First-principles data

Within r²SCAN+rVV10, tetragonal U2CN (space group I4_1/amd) is found to have a volume of 15.0 Å³ per atom.